DFT results

r2SCAN meta-GGA predicts that BiRbO2 in C2/c has a hole Fröhlich mass of 2.1 mₑ and an electron effective mass in the Fröhlich model of 0.94 mₑ.